Relaxed structures from a DFT study of Ni on In's site at the In core of the Lomer edge dislocation in InP (F-43m)

They can include metastable forms and reference structures, such as a clean host or a free molecule. Learned potentials proposed many of the starting structures, and made any amorphous part.

The defect in the dipole's cell (In279NiP280, charge -1, net moment 0.1 μB), relaxed in r2SCAN:
560
Lattice="20.6708 -20.9767 -2.0937 20.6722 20.9767 2.0832 0 0 16.707" pbc="T T T"
In 20.71 -18.768 -0.006
P 22.866 -17.264 -0.007
P 18.739 -17.21 -0.006
In 21.269 -12.78 -0.009
In 25.405 -12.822 -0.017
In 17.21 -12.656 -0.006
In 13.133 -12.458 -0.004
P 27.554 -11.358 -0.01
P 23.355 -11.274 -0.011
P 19.284 -11.209 -0.008
P 11.023 -11.105 -0.004
P 15.233 -11.107 -0.006
In 8.935 -6.94 0.004
In 13.094 -6.928 -0.006
In 17.176 -6.829 -0.011
In 21.195 -6.744 -0.008
In 25.356 -6.738 -0.009
In 29.586 -6.66 -0.008
In 33.804 -6.659 -0.009
P 11.008 -5.567 0.018
P 6.968 -5.395 -0.035
P 15.095 -5.425 -0.016
P 19.115 -5.228 -0.01
P 23.229 -5.227 -0.009
P 27.413 -5.18 -0.008
P 35.976 -5.179 -0.01
P 31.694 -5.073 -0.009
In 9.656 -1.204 0.03
In 12.386 -1.199 0.031
In 1.581 -0.768 0
In 5.733 -0.849 0.001
In 16.311 -0.846 -0.003
In 20.466 -0.767 -0.004
In 24.68 -0.738 -0.006
In 28.956 -0.655 -0.008
In 34.434 -0.654 -0.009
In 38.71 -0.738 -0.011
P 20.237 -20.212 2.083
In 23.127 -15.79 2.082
In 19.01 -15.746 2.083
P 21.116 -14.25 2.083
P 25.281 -14.317 2.081
P 17.12 -14.087 2.084
In 19.295 -9.759 2.08
In 23.37 -9.772 2.081
In 27.549 -9.808 2.08
In 11.023 -9.7 2.084
In 15.22 -9.704 2.084
P 8.917 -8.341 2.091
P 13.124 -8.332 2.084
P 17.269 -8.255 2.077
P 25.451 -8.262 2.08
P 21.316 -8.228 2.08
P 29.619 -8.218 2.08
In 11.023 -4.134 2.09
In 7.067 -4.02 2.085
In 14.985 -4.022 2.087
In 18.897 -3.769 2.083
In 23.013 -3.743 2.082
In 27.264 -3.665 2.081
In 36.126 -3.664 2.079
In 31.695 -3.518 2.08
P 9.076 -2.585 2.092
P 12.975 -2.589 2.088
P 5.26 -2.284 2.088
P 16.788 -2.282 2.083
P 20.877 -2.224 2.082
P 25.042 -2.211 2.082
P 38.347 -2.21 2.078
P 29.361 -2.118 2.08
P 34.027 -2.117 2.08
In 8.509 2.01 2.089
In 13.539 2.007 2.085
In 4.219 2.177 2.088
In 17.829 2.18 2.084
In 22.008 2.209 2.083
In 26.094 2.248 2.082
In 37.297 2.247 2.078
In 29.918 2.747 2.081
In 33.473 2.749 2.079
P 11.026 3.207 2.086
P 6.463 3.608 2.088
P 15.584 3.609 2.085
P 19.853 3.715 2.084
P 23.979 3.767 2.082
P 27.811 4.063 2.081
P 35.581 4.063 2.08
P 31.695 4.463 2.081
In 8.945 8.003 2.084
In 13.104 8.007 2.084
In 17.319 8.163 2.079
In 21.455 8.204 2.079
In 25.508 8.322 2.079
In 29.584 8.519 2.08
P 11.024 9.6 2.084
P 15.167 9.623 2.084
P 19.368 9.709 2.08
P 23.439 9.776 2.077
P 27.484 9.87 2.079
In 17.365 14.242 2.083
In 21.527 14.236 2.082
In 25.559 14.171 2.063
P 19.491 15.751 2.081
P 23.605 15.751 2.079
In 20.71 -18.768 4.171
P 22.866 -17.264 4.17
P 18.739 -17.209 4.172
In 21.267 -12.777 4.173
In 25.404 -12.822 4.179
In 17.211 -12.655 4.173
In 13.133 -12.457 4.174
P 27.553 -11.357 4.17
P 23.355 -11.272 4.174
P 19.283 -11.204 4.173
P 11.023 -11.103 4.174
P 15.234 -11.106 4.173
In 8.95 -6.926 4.174
In 13.096 -6.927 4.173
In 17.192 -6.841 4.172
In 21.204 -6.749 4.17
In 25.361 -6.741 4.17
In 29.588 -6.661 4.168
In 33.802 -6.66 4.168
P 11.024 -5.549 4.173
P 6.936 -5.44 4.173
P 15.114 -5.444 4.173
P 19.127 -5.235 4.171
P 23.237 -5.23 4.17
P 27.417 -5.181 4.169
P 35.972 -5.18 4.167
P 31.694 -5.073 4.168
In 9.657 -1.226 4.174
In 12.395 -1.231 4.175
In 5.731 -0.85 4.175
In 1.575 -0.769 4.176
In 16.319 -0.849 4.173
In 20.473 -0.77 4.171
In 24.684 -0.739 4.171
In 28.958 -0.655 4.169
In 34.432 -0.655 4.168
In 38.706 -0.739 4.166
P 7.941 0.614 4.174
P 14.109 0.613 4.173
P 3.76 0.733 4.176
P 18.288 0.734 4.172
P 22.481 0.765 4.171
P 26.692 0.83 4.17
P 36.698 0.83 4.167
P 30.579 1.367 4.169
P 32.812 1.369 4.168
In 11.026 4.802 4.174
In 6.657 5.104 4.175
In 15.391 5.104 4.173
In 19.594 5.192 4.173
In 23.707 5.232 4.17
In 27.697 5.498 4.17
In 35.693 5.497 4.168
In 31.695 5.817 4.169
P 8.924 6.439 4.174
P 13.126 6.442 4.173
P 17.438 6.661 4.173
P 21.605 6.732 4.172
P 25.598 6.889 4.169
P 29.589 7.129 4.169
P 33.8 7.128 4.168
In 11.024 11.163 4.173
In 15.172 11.173 4.173
In 19.353 11.212 4.171
In 23.432 11.228 4.164
In 27.491 11.27 4.171
P 17.269 12.718 4.171
P 25.458 12.737 4.154
P 13.099 12.76 4.173
P 21.407 12.753 4.169
In 19.707 17.236 4.172
In 23.824 17.209 4.172
P 21.842 18.754 4.171
P 20.241 -20.213 6.26
In 23.135 -15.796 6.263
In 19.015 -15.748 6.261
P 21.123 -14.256 6.261
P 25.301 -14.34 6.268
P 17.123 -14.09 6.261
In 19.294 -9.758 6.264
In 23.367 -9.765 6.261
In 27.55 -9.806 6.259
In 11.023 -9.7 6.263
In 15.22 -9.702 6.262
P 8.918 -8.34 6.257
P 13.123 -8.332 6.263
P 17.268 -8.254 6.268
P 25.452 -8.26 6.26
P 21.313 -8.224 6.262
P 29.62 -8.216 6.258
In 11.023 -4.134 6.256
In 7.066 -4.021 6.261
In 14.985 -4.023 6.26
In 18.897 -3.769 6.26
In 23.013 -3.743 6.259
In 27.264 -3.665 6.258
In 36.126 -3.664 6.256
In 31.695 -3.518 6.257
P 9.075 -2.586 6.256
P 12.975 -2.588 6.261
P 5.259 -2.284 6.262
P 16.788 -2.283 6.261
P 20.877 -2.224 6.26
P 25.042 -2.211 6.259
P 38.347 -2.21 6.255
P 29.361 -2.118 6.257
P 34.027 -2.117 6.257
In 8.509 2.01 6.259
In 13.539 2.007 6.26
In 4.219 2.177 6.264
In 17.829 2.18 6.26
In 22.009 2.21 6.26
In 26.094 2.248 6.259
In 37.297 2.247 6.255
In 29.918 2.748 6.258
In 33.473 2.749 6.257
P 11.026 3.207 6.261
P 6.463 3.609 6.261
P 15.584 3.609 6.261
P 19.853 3.715 6.261
P 23.979 3.768 6.26
P 27.81 4.063 6.258
P 35.581 4.064 6.256
P 31.695 4.464 6.257
In 8.945 8.004 6.264
In 13.104 8.008 6.263
In 17.319 8.163 6.266
In 21.458 8.209 6.262
In 25.503 8.319 6.26
In 29.585 8.522 6.258
P 11.024 9.6 6.263
P 15.167 9.623 6.263
P 19.368 9.711 6.263
P 23.441 9.784 6.26
P 27.48 9.867 6.258
In 25.53 14.139 6.258
In 17.36 14.239 6.261
In 21.516 14.232 6.259
P 19.483 15.749 6.26
P 23.594 15.743 6.259
In 20.72 -18.77 8.348
P 18.747 -17.213 8.349
In 21.269 -12.779 8.349
In 25.404 -12.819 8.348
In 17.211 -12.656 8.35
P 27.555 -11.358 8.347
P 23.355 -11.271 8.348
P 19.285 -11.209 8.35
In 8.935 -6.94 8.344
In 25.356 -6.737 8.348
In 29.587 -6.659 8.346
In 33.804 -6.658 8.346
P 11.008 -5.565 8.329
P 23.229 -5.227 8.35
P 27.413 -5.179 8.348
P 35.976 -5.179 8.345
P 31.695 -5.072 8.346
In 9.653 -1.204 8.318
In 12.384 -1.197 8.318
In 5.733 -0.85 8.349
In 16.31 -0.847 8.348
In 20.466 -0.767 8.347
In 24.68 -0.738 8.347
In 28.956 -0.655 8.345
In 34.434 -0.655 8.345
In 38.71 -0.738 8.343
P 7.93 0.622 8.343
P 18.282 0.735 8.349
P 22.476 0.765 8.348
P 26.689 0.829 8.347
P 36.7 0.829 8.344
P 30.578 1.367 8.346
P 32.812 1.368 8.344
In 11.023 4.804 8.349
In 23.704 5.23 8.35
In 27.696 5.497 8.346
In 35.695 5.497 8.345
In 31.695 5.817 8.345
P 21.599 6.728 8.35
P 25.595 6.887 8.349
P 29.589 7.128 8.345
P 33.801 7.127 8.345
In 27.492 11.271 8.345
In 19.706 17.236 8.349
In 23.823 17.209 8.346
P 21.842 18.754 8.348
P 22.882 -17.276 8.35
In 13.133 -12.458 8.351
P 11.023 -11.105 8.351
P 15.233 -11.107 8.35
In 13.093 -6.927 8.352
In 17.175 -6.828 8.356
In 21.194 -6.742 8.35
P 6.968 -5.395 8.382
P 15.095 -5.424 8.363
P 19.114 -5.227 8.354
In 1.581 -0.768 8.352
P 14.112 0.627 8.356
P 3.763 0.734 8.351
In 6.676 5.064 8.375
In 15.378 5.084 8.361
In 19.587 5.187 8.352
P 8.923 6.436 8.353
P 13.124 6.441 8.351
P 17.426 6.649 8.356
In 11.024 11.165 8.351
In 15.171 11.175 8.351
In 19.355 11.216 8.351
In 23.433 11.23 8.355
P 17.269 12.719 8.351
P 25.458 12.738 8.362
P 13.099 12.761 8.351
P 21.408 12.756 8.351
P 20.277 -20.222 10.436
In 23.135 -15.796 10.435
In 19.015 -15.748 10.436
P 21.123 -14.256 10.436
P 25.295 -14.332 10.435
P 17.122 -14.091 10.437
In 19.295 -9.759 10.437
In 23.367 -9.766 10.436
In 27.55 -9.805 10.434
In 11.021 -9.702 10.439
In 15.217 -9.703 10.439
P 8.922 -8.332 10.441
P 13.12 -8.333 10.44
P 17.267 -8.258 10.439
P 25.451 -8.26 10.435
P 21.312 -8.225 10.437
P 29.62 -8.216 10.434
In 10.987 -4.167 10.41
In 18.869 -3.759 10.441
In 22.997 -3.737 10.437
In 27.256 -3.662 10.436
In 36.134 -3.661 10.433
In 31.695 -3.516 10.434
P 12.91 -2.582 10.413
P 20.853 -2.218 10.44
P 25.029 -2.209 10.437
P 38.36 -2.21 10.433
P 29.356 -2.118 10.434
P 34.032 -2.117 10.434
In 4.241 2.169 10.445
In 17.803 2.176 10.438
In 21.996 2.209 10.437
In 26.088 2.248 10.435
In 37.301 2.247 10.432
In 29.917 2.747 10.434
In 33.473 2.748 10.433
P 11.017 3.212 10.431
P 19.835 3.706 10.441
P 23.97 3.764 10.437
P 27.808 4.061 10.434
P 35.583 4.061 10.433
P 31.694 4.462 10.433
In 8.948 8.003 10.441
In 13.102 8.008 10.439
In 17.319 8.166 10.439
In 21.455 8.206 10.439
In 25.508 8.322 10.437
In 29.584 8.519 10.434
P 11.024 9.601 10.439
P 15.165 9.623 10.439
P 19.368 9.712 10.439
P 23.439 9.777 10.441
P 27.484 9.87 10.436
In 17.365 14.242 10.439
In 21.527 14.238 10.438
P 19.491 15.752 10.439
P 23.605 15.752 10.439
In 14.952 -4.001 10.453
In 7.163 -3.93 10.455
P 9.182 -2.435 10.501
P 5.293 -2.264 10.45
P 16.754 -2.266 10.451
In 8.549 1.901 10.495
In 13.476 1.994 10.452
P 6.511 3.549 10.464
P 15.547 3.579 10.452
In 25.559 14.171 10.453
In 20.72 -18.77 12.523
P 22.883 -17.276 12.52
P 18.747 -17.214 12.523
In 21.269 -12.779 12.524
In 25.404 -12.819 12.521
In 17.211 -12.656 12.525
In 13.132 -12.46 12.527
P 27.555 -11.358 12.522
P 23.354 -11.271 12.523
P 19.284 -11.209 12.525
P 11.023 -11.106 12.527
P 15.233 -11.109 12.526
In 8.946 -6.921 12.527
In 13.084 -6.926 12.526
In 17.18 -6.833 12.526
In 21.194 -6.743 12.524
In 25.355 -6.737 12.523
In 29.586 -6.658 12.522
In 33.805 -6.657 12.522
P 11.018 -5.539 12.527
P 6.973 -5.383 12.527
P 15.096 -5.435 12.527
P 19.114 -5.228 12.525
P 23.227 -5.226 12.524
P 27.412 -5.179 12.523
P 35.978 -5.178 12.521
P 31.695 -5.072 12.522
Ni 9.336 -1.621 12.528
In 12.053 -1.437 12.528
In 1.632 -0.768 12.53
In 5.879 -0.836 12.528
In 16.147 -0.842 12.526
In 20.402 -0.765 12.525
In 24.655 -0.737 12.524
In 28.948 -0.654 12.522
In 34.44 -0.654 12.522
In 38.729 -0.737 12.52
P 8.291 0.329 12.528
P 13.793 0.501 12.527
P 3.851 0.707 12.529
P 18.171 0.711 12.525
P 22.431 0.756 12.525
P 26.672 0.826 12.523
P 36.714 0.826 12.52
P 30.577 1.366 12.522
P 32.812 1.366 12.521
In 11.025 4.798 12.527
In 6.668 5.077 12.528
In 15.38 5.095 12.526
In 19.585 5.187 12.526
In 23.704 5.231 12.524
In 27.696 5.495 12.523
In 35.695 5.496 12.521
In 31.695 5.815 12.521
P 8.925 6.435 12.528
P 13.122 6.442 12.527
P 17.428 6.654 12.527
P 21.598 6.726 12.525
P 25.596 6.886 12.524
P 29.589 7.125 12.522
P 33.801 7.125 12.521
In 11.025 11.166 12.528
In 15.172 11.176 12.527
In 19.357 11.217 12.526
In 23.435 11.232 12.528
In 27.499 11.274 12.525
P 17.271 12.72 12.527
P 25.462 12.737 12.533
P 13.1 12.762 12.528
P 21.411 12.757 12.527
In 19.725 17.241 12.527
In 23.86 17.219 12.525
P 21.869 18.756 12.527
P 20.242 -20.213 14.612
In 23.136 -15.798 14.607
In 19.015 -15.749 14.612
P 21.124 -14.257 14.61
P 25.301 -14.34 14.601
P 17.123 -14.091 14.613
In 19.294 -9.76 14.612
In 23.366 -9.766 14.61
In 27.55 -9.805 14.609
In 11.02 -9.702 14.615
In 15.217 -9.703 14.613
P 8.922 -8.332 14.613
P 13.12 -8.333 14.613
P 17.267 -8.257 14.612
P 25.451 -8.26 14.61
P 21.312 -8.225 14.611
P 29.619 -8.216 14.61
In 10.988 -4.169 14.644
In 14.954 -4.002 14.601
In 7.165 -3.929 14.599
In 18.869 -3.76 14.61
In 22.997 -3.738 14.611
In 27.256 -3.663 14.611
In 36.134 -3.662 14.609
In 31.695 -3.516 14.61
P 12.911 -2.584 14.642
P 9.184 -2.435 14.554
P 5.294 -2.264 14.607
P 16.754 -2.266 14.602
P 20.853 -2.218 14.609
P 25.029 -2.209 14.611
P 38.361 -2.21 14.607
P 29.356 -2.118 14.61
P 34.032 -2.117 14.61
In 8.55 1.901 14.56
In 13.476 1.995 14.602
In 4.242 2.168 14.613
In 17.803 2.176 14.612
In 21.996 2.208 14.613
In 26.088 2.248 14.612
In 37.302 2.247 14.608
In 29.918 2.746 14.611
In 33.473 2.748 14.609
P 11.017 3.213 14.624
P 6.512 3.549 14.592
P 15.547 3.579 14.6
P 19.835 3.704 14.61
P 23.971 3.763 14.611
P 27.808 4.06 14.61
P 35.583 4.06 14.609
P 31.694 4.462 14.61
In 8.948 8.003 14.614
In 13.102 8.008 14.615
In 17.319 8.166 14.614
In 21.455 8.205 14.613
In 25.507 8.321 14.612
In 29.585 8.517 14.61
P 11.024 9.601 14.616
P 15.166 9.623 14.615
P 19.369 9.711 14.613
P 23.439 9.776 14.612
P 27.485 9.867 14.611
In 17.368 14.244 14.615
In 21.533 14.24 14.613
In 25.568 14.18 14.612
P 19.495 15.753 14.614
P 23.611 15.756 14.613
P 7.932 0.622 16.712
P 14.112 0.627 16.697
P 3.764 0.735 16.707
P 18.282 0.736 16.702
P 22.476 0.764 16.701
P 26.689 0.829 16.7
P 36.701 0.829 16.697
P 30.579 1.367 16.7
P 32.812 1.368 16.698
In 11.023 4.804 16.706
In 6.676 5.063 16.681
In 15.377 5.084 16.691
In 19.586 5.184 16.698
In 23.704 5.229 16.7
In 27.696 5.495 16.699
In 35.695 5.495 16.697
In 31.695 5.815 16.699
P 8.923 6.436 16.702
P 13.124 6.44 16.703
P 17.426 6.648 16.697
P 21.598 6.724 16.699
P 25.597 6.886 16.699
P 29.589 7.126 16.699
P 33.801 7.125 16.698
In 11.025 11.165 16.704
In 15.172 11.175 16.703
In 19.358 11.217 16.701
In 23.435 11.231 16.697
In 27.499 11.274 16.697
P 17.271 12.72 16.702
P 25.462 12.737 16.69
P 13.1 12.762 16.704
P 21.411 12.757 16.7
In 19.725 17.241 16.701
In 23.861 17.219 16.701
P 21.869 18.756 16.699
